Calculated properties

PtPdZrSiGe (C222), periodic 1/1 multilayer
functional: GGA-PBEsol
589 nm reflectivity: 51.09 %
n(589 nm): 2.972
imaginary part of the refractive index at 589 nm: 2.921
n(193 nm): 1.866
imaginary part of the refractive index at 193 nm: 2.018

Cd2Zn2SeTe3 (R3m), periodic 4/4 multilayer
functional: CAM-B3LYP
589 nm reflectivity: 17.09 %
n(589 nm): 2.409
imaginary part of the refractive index at 589 nm: 0.000
n(193 nm): 3.129
imaginary part of the refractive index at 193 nm: 1.228

Hg3ZnSe2Te2 (P3m1)
functional: WC
589 nm reflectivity: 33.59 %
n(589 nm): 3.520
imaginary part of the refractive index at 589 nm: 0.878
n(193 nm): 1.609
imaginary part of the refractive index at 193 nm: 2.100

Cd2Ti4SiC (P2/m), 1 + 1 superlattice
functional: r2SCAN meta-GGA
589 nm reflectivity: 52.47 %
n(589 nm): 2.926
imaginary part of the refractive index at 589 nm: 3.035
n(193 nm): 1.163
imaginary part of the refractive index at 193 nm: 2.244

TlZn2Nb (P4/mmm)
functional: GGA-PBEsol
589 nm reflectivity: 50.64 %
n(589 nm): 3.903
imaginary part of the refractive index at 589 nm: 2.755
n(193 nm): 1.023
imaginary part of the refractive index at 193 nm: 3.128

GaAlSSe2 (Pmm2), periodic 2/2 multilayer
functional: RS-DDH
589 nm reflectivity: 14.91 %
n(589 nm): 2.258
imaginary part of the refractive index at 589 nm: 0.000
n(193 nm): 2.932
imaginary part of the refractive index at 193 nm: 1.449

RhMn3Ti2Zr2 (P4mm), periodic 2/2 multilayer
functional: LAK
remark: doubtful
589 nm reflectivity: 50.72 %
n(589 nm): 2.646
imaginary part of the refractive index at 589 nm: 2.861
n(193 nm): 1.183
imaginary part of the refractive index at 193 nm: 2.265

Nb3Si (Pmmn)
functional: r2SCAN meta-GGA
589 nm reflectivity: 60.22 %
n(589 nm): 3.700
imaginary part of the refractive index at 589 nm: 3.888
n(193 nm): 1.531
imaginary part of the refractive index at 193 nm: 2.609

Sn2NiCdN4 (I-4), periodic 1/1 multilayer
functional: GGA-PBEsol
589 nm reflectivity: 26.67 %
n(589 nm): 2.768
imaginary part of the refractive index at 589 nm: 0.950
n(193 nm): 2.001
imaginary part of the refractive index at 193 nm: 1.262

Ag2Ba (P6/mmm)
functional: AM05
589 nm reflectivity: 61.36 %
n(589 nm): 1.600
imaginary part of the refractive index at 589 nm: 3.131
n(193 nm): 0.925
imaginary part of the refractive index at 193 nm: 1.326

Ga2Au2Ba (P4/nmm)
functional: rSCAN
589 nm reflectivity: 66.91 %
n(589 nm): 2.080
imaginary part of the refractive index at 589 nm: 3.957
n(193 nm): 1.145
imaginary part of the refractive index at 193 nm: 1.902

cubic AlLaO3 (Pm-3m)
functional: G0W0+BSE
589 nm reflectivity: 13.85 %
n(589 nm): 2.186
experiment: AlLaO3 (R-3c): refractive index = 2 (single crystal, at 611 nm)